Formula; Space group; System; Method; Result
monoclinic ZrTiTa2Ir4Si4; Pm; -3% (001) biaxial strain; r2SCAN+rVV10; density of states within about 0.4 eV of the Fermi level 0.469 states/eV per atom
orthorhombic In2GaAlAs2P2; Pmm2; -; HSE06@PBE; calculated smallest direct gap 1.659 eV